α-quartz SiO2 (space group P3221), C on Si's site, net spin 1 μB at charge +1 and 0 μB at charge 0
functional: HSE06 hybrid DFT
charge-state transition level (1+/0) referenced to the VBM: 0.82 eV
donor ionization energy (1+/0): 7.00 eV

zinc blende GaP (space group F$\bar{4}$3m, #216), O$_{P}$-Si$_{Ga}$ associate, most favourable atomic arrangement for each defect charge
functional: HSE06 hybrid DFT
remark: the pair may not be bound; not checked against measurements
charge-state transition level (2+/0) referenced to the VBM: 0.93 eV
pressure coefficient of the (+2/0) charge transition level with respect to the valence band edge: -47 meV/GPa
d(E$_{C}$ − E$_{T}$)/dp, +2/0 level: 28 meV/GPa

same-plane pair of adjacent oxygen vacancies in an isolated SnO monolayer
functional: r2SCAN+rVV10+SOC
remark: such values missed their lab check
charge-state transition level (1+/0) referenced to the VBM: 1.18 eV
donor ionization energy (1+/0): 2.23 eV
ε(+1/0) vs. vacuum: -4.68 eV
acceptor ionization energy (0/1-): 2.53 eV
charge-state transition level (0/1-) under the CBM: 0.87 eV
ε(0/-1) vs. vacuum: -3.33 eV

B$_{4}$C (space group Cm, #8), Al$_{i}$
functional: r2SCAN with HSE06 band edges
remark: a lower state may be missing; a charge may not be stable; the host's gap may be too narrow
charge-state transition level (2+/1+) referenced to the VBM: 1.70 eV
charge-state transition level (2+/1+) under the CBM: 2.09 eV

monoclinic HfO$_{2}$, F$_{O}$, 3-fold Hf-coordinated O site, mean distance 2.08 Å, total magnetic moment 1 μB for q = 0 and 0 μB for q = -1
functional: DD-r2SCAN
acceptor ionization energy (0/1-): 6.21 eV
charge-state transition level (0/1-) under the CBM: 0.37 eV

substitutional Sn on the Te site in freestanding 2H-MoTe$_{2}$ monolayer
functional: dielectric-dependent range-separated hybrid r2SCAN
remark: such values missed their lab check
charge-state transition level (1+/0) referenced to the VBM: 0.29 eV
donor ionization energy (1+/0): 1.61 eV
ε(+1/0) vs. vacuum: -5.10 eV
acceptor ionization energy (0/1-): 1.16 eV
charge-state transition level (0/1-) under the CBM: 0.75 eV
ε(0/-1) vs. vacuum: -4.24 eV

4H-CSi (space group P6$_{3}$mc, #186), B$_{C}$-F$_{i}$ associate, most favourable atomic arrangement for each defect charge
functional: r2SCAN meta-GGA
remark: not checked against measurements
charge-state transition level (1+/0) referenced to the VBM: 0.29 eV
pressure coefficient of the (+1/0) charge transition level with respect to the valence band edge: 4 meV/GPa
d(E$_{C}$ − E$_{T}$)/dp, +1/0 level: -2 meV/GPa

cristobalite-like GeSe$_{2}$ (space group I$\bar{4}$2d, #122), H$_{Se}$
functional: r2SCAN+rVV10 with HSE06 band edges
remark: this method missed its lab check
charge-state transition level (1+/0) referenced to the VBM: 0.74 eV
donor ionization energy (1+/0): 1.63 eV
acceptor ionization energy (0/1-): 0.99 eV
charge-state transition level (0/1-) under the CBM: 1.38 eV

diamond cubic Si (space group Fd$\bar{3}$m, #227), As$_{i}$, most favourable atomic arrangement for each defect charge
functional: HSE06 hybrid DFT
charge-state transition level (1+/0) referenced to the VBM: 0.38 eV
pressure coefficient of the (+1/0) charge transition level with respect to the valence band edge: -22 meV/GPa
d(E$_{C}$ − E$_{T}$)/dp, +1/0 level: 5 meV/GPa

GeSi$_{3}$ (space group P$\bar{4}$m2, #115), K$_{Si}$, ordered alloy, 2g site coordinated by 2 Si and 2 Ge, mean distance 2.38 Å
functional: r2SCAN with HSE06 band edges
remark: this method missed its lab check
charge-state transition level (1+/0) referenced to the VBM: 0.27 eV
donor ionization energy (1+/0): 0.65 eV

monoclinic O$_{2}$Zr, Li$_{Zr}$, most favourable atomic arrangement for each defect charge
functional: HSE06 hybrid DFT
remark: a doubtful state; not checked against measurements
acceptor ionization energy (0/1-): 1.58 eV
pressure coefficient of the (0/-1) charge transition level with respect to the valence band edge: -13 meV/GPa
d(E$_{C}$ − E$_{T}$)/dp, 0/-1 level: 10 meV/GPa

N-doped amorphous In-Ga-O (one N_O, In:Ga = 2:1), nearest neighbors of the original O atom: Ga (1.85 Å), In (2.17 Å), In (2.18 Å), Ga (2.23 Å)
functional: HSE06 hybrid DFT
remark: a learned potential made the glass; not checked against measurements, and a related check on crystals missed; one site in one model
charge-state transition level (1+/1-) referenced to the VBM: 1.71 eV

2H-AlN, Ti$_{Al}$-H$_{i}$ associate, most favourable atomic arrangement for each defect charge
functional: HSE06 hybrid DFT
remark: not checked against measurements
acceptor ionization energy (0/1-): 4.14 eV
pressure coefficient of the (0/-1) charge transition level with respect to the valence band edge: 19 meV/GPa
d(E$_{C}$ − E$_{T}$)/dp, 0/-1 level: 25 meV/GPa

substitutional SH on the N site in a freestanding h-BN monolayer
functional: dielectric-dependent range-separated hybrid r2SCAN
remark: such values missed their lab check
charge-state transition level (1+/0) referenced to the VBM: 0.78 eV
ε(+1/0) vs. vacuum: -7.06 eV
acceptor ionization energy (0/1-): 7.27 eV
ε(0/-1) vs. vacuum: -0.58 eV

Al$_{7}$InN$_{8}$ (space group Cm, #8), As$_{i}$, chemically ordered alloy
functional: r2SCAN with HSE06 band edges
remark: a lower state may be missing; the host's gap may be too narrow
charge-state transition level (1+/0) referenced to the VBM: 2.27 eV
donor ionization energy (1+/0): 2.26 eV

tetragonal perovskite BaO$_{3}$Ti, Cu$_{Ba}$
functional: G₀W₀@r2SCAN + r2SCAN relaxation energies
remark: the perfect host is probably unstable at 0 K; less sure for a partly filled d or f shell; the host's gap is unsure; not converged with the cell's size; not checked against measurements
charge-state transition level (1+/0) referenced to the VBM: 1.09 eV

alpha-Ga$_{2}$O$_{3}$, Mn$_{Ga}$
functional: r2SCAN with HSE06 band edges
remark: not converged with the cell's size; less sure for a partly filled d or f shell; a charge may not be stable; the carriers may be the host's own; the host's gap may be too narrow; this method missed its lab check
charge-state transition level (3+/2+) referenced to the VBM: 0.12 eV
charge-state transition level (3+/2+) under the CBM: 4.52 eV

free-standing 1T-SnS$_{2}$ monolayer with Te at the S site
functional: HSE06 hybrid DFT
remark: such values missed their lab check
charge-state transition level (2+/0) referenced to the VBM: 0.38 eV
charge-state transition level (2+/0) under the CBM: 2.14 eV
ε(+2/0) vs. vacuum: -7.06 eV

HfO$_{4}$Zr (space group P2$_{1}$, #4), Si$_{i}$, chemically ordered alloy
functional: G₀W₀@r2SCAN + r2SCAN relaxation energies
remark: a lower state may be missing; the host's gap may be too narrow; not converged with the cell's size; not checked against measurements
charge-state transition level (2+/0) referenced to the VBM: 4.42 eV
charge-state transition level (0/2-) referenced to the VBM: 4.97 eV

beta-N$_{4}$Si$_{3}$ (space group P6$_{3}$/m, #176), N$_{i}$, most favourable atomic arrangement for each defect charge
functional: HSE06 hybrid DFT
remark: not checked against measurements
acceptor ionization energy (0/1-): 2.13 eV
pressure coefficient of the (0/-1) charge transition level with respect to the valence band edge: -25 meV/GPa
d(E$_{C}$ − E$_{T}$)/dp, 0/-1 level: 39 meV/GPa

Al$_{7}$N$_{8}$Sc (space group Cm, #8), Cr$_{Sc}$, chemically ordered alloy
functional: DD-RSH-CAM
remark: less sure for a partly filled d or f shell; this method missed its lab check
charge-state transition level (1+/0) referenced to the VBM: 2.77 eV
donor ionization energy (1+/0): 3.24 eV
acceptor ionization energy (0/1-): 4.21 eV
charge-state transition level (0/1-) under the CBM: 1.81 eV

GaInO$_{4}$Zn (space group P2/m, #10), Al$_{Ga}$-V$_{O}$ associate, ordered-cation model, O site with local environment Ga×1, In×3, mean 2.15 Å, N↑ − N↓ equivalent to 0 μB at q = +2 and 1 μB at q = +1
functional: r2SCAN meta-GGA
remark: one charge is never the lowest (negative U); the pair isn't bound at some charges; one charge would lose its carrier to a band; this method missed its lab check
charge-state transition level (2+/1+) referenced to the VBM: 1.83 eV
charge-state transition level (2+/1+) under the CBM: -0.04 eV

2H-Se$_{2}$W, Re$_{W}$
functional: r2SCAN+rVV10 with HSE06 band edges
remark: spin-orbit coupling matters here, and is left out; less sure for a partly filled d or f shell; a charge may not be stable
acceptor ionization energy (0/1-): 1.41 eV
charge-state transition level (0/1-) under the CBM: 0.09 eV

alpha-O$_{2}$Te (space group P4$_{1}$2$_{1}$2, #92), Cl$_{O}$
functional: HSE06 hybrid DFT
remark: the host's gap may be too narrow; this method missed its lab check
charge-state transition level (1+/1-) referenced to the VBM: 2.97 eV
charge-state transition level (1+/1-) under the CBM: 1.23 eV

Al$_{3}$N$_{4}$Y (space group Cm, #8), W$_{Al}$, ordered-alloy cell, site 2a, N coordination number 4, mean interatomic distance to these N atoms 1.96 Å
functional: DD-RSH-CAM
remark: spin-orbit coupling matters here, and is left out; less sure for a partly filled d or f shell
charge-state transition level (3+/2+) referenced to the VBM: 2.31 eV
charge-state transition level (3+/2+) under the CBM: 1.96 eV

P_S + V_S pair on opposite faces of a free-standing 2H-WS$_{2}$ monolayer
functional: rev-vdW-DF2
remark: such values missed their lab check
charge-state transition level (1+/0) referenced to the VBM: -0.20 eV
donor ionization energy (1+/0): 2.07 eV
ε(+1/0) vs. vacuum: -6.13 eV
acceptor ionization energy (0/1-): 0.69 eV
charge-state transition level (0/1-) under the CBM: 1.18 eV
ε(0/-1) vs. vacuum: -5.24 eV

C (space group Fd-3m), interstitial Si
functional: DD-RSH-CAM
remark: a lower state may be missing; a charge may not be stable; this method missed its lab check
charge-state transition level (2+/1+) referenced to the VBM: 0.01 eV
charge-state transition level (2+/1+) under the CBM: 5.55 eV

N$_{2}$OSi$_{2}$ (space group Cmc2$_{1}$, #36), V$_{Si}$, spin magnetic moments of 0 and 1 μB in charge states -2 and -3, respectively, metastable in charge state -2
functional: HISS
remark: this method missed its lab check
charge-state transition level (2-/3-) referenced to the VBM: 3.98 eV
charge-state transition level (2-/3-) under the CBM: 3.45 eV

substitutional Sb on the Mo site in freestanding 2H-MoSe$_{2}$ monolayer
functional: r2SCAN+rVV10
remark: such values missed their lab check
charge-state transition level (1+/0) referenced to the VBM: 0.05 eV
donor ionization energy (1+/0): 1.52 eV
ε(+1/0) vs. vacuum: -5.53 eV
acceptor ionization energy (0/1-): 0.82 eV
charge-state transition level (0/1-) under the CBM: 0.75 eV
ε(0/-1) vs. vacuum: -4.76 eV

amorphous silicon oxycarbide with 9% C and without H, containing one interstitial Mo atom, lowest-energy site per supercell, averaged over supercells
functional: r2SCAN meta-GGA
remark: not checked against measurements; the glass is a bond-switching model
charge-state transition level (2+/1+) referenced to the VBM: 1.55 eV
charge-state transition level (1+/0) referenced to the VBM: 2.27 eV

rhombohedral Sb2Te3 (space group R-3m), interstitial Zn
functional: r2SCAN+rVV10 with HSE06 band edges + a hydrogenic model with r2SCAN's band mass
remark: an unsure finite-size correction; a lower state may be missing; spin-orbit coupling matters here, and is left out; this method missed its lab check
charge-state transition level (2+/1+) referenced to the VBM: 0.43 eV
charge-state transition level (2+/1+) under the CBM: 0.00 eV
charge-state transition level (1+/0) referenced to the VBM: 0.43 eV
donor ionization energy (1+/0): 0.00 eV

fluorite CaF$_{2}$, N$_{F}$
functional: G₀W₀@r2SCAN + r2SCAN relaxation energies
remark: an unsure finite-size correction; the carriers may be the host's own; a charge may not be stable; the host's gap may be too narrow; not converged with the cell's size; not checked against measurements
charge-state transition level (3+/2+) referenced to the VBM: 2.63 eV